First-principles data

monoclinic Ti2Hf3Se8Te2 in Cm, 2D slab, N = 2 layers / TASK (remark: doubtful) / work function: 5.10 eV